Compound & Space group & Case & Theory & Remark & Result \\
\hline
CaRuNiGa2 & I-4m2 & (100) face, 6.2 Å film & HSE06 & - & DOS within ~0.2 eV of E_F 0.218 states/eV per atom \\
AuSnSbTe3 & P21/m & (010) face, 6.4 Å film & r²SCAN & doubtful: it includes the strain energy of another functional's geometry & surface formation energy 0.17 J m⁻² \\
skutterudite iridium triphosphide & - & As dopant on a P site (As_{P}), 1 in 24 & r²SCAN & - & energy of substitution 0.50 eV \\
ZrSn4S2Se8 & Cm & - & r2SCAN-L & doubtful: it includes the strain energy of another functional's geometry & E_f -0.62 eV/atom \\